Calculated properties

| Formula | Case | Theory | Remark | IR intensity per cell from the dynamic dipole normal to the surface [km/mol] |
|---|---|---|---|---|
| alpha-cristobalite SiO2 (101) surface carrying 4.9 × 10¹⁴ single silanols/cm² | band of the O-H stretch of weakly hydrogen-bonded OH bonded to Si (the higher in wavenumber of 2 such; 2 modes per cell) at the reacting site before the step Mo(CO)6 → Mo(CO)5* + CO, supercell cross-section 1.6 nm² | r²SCAN+rVV10 | not checked against measurements | 9.1 |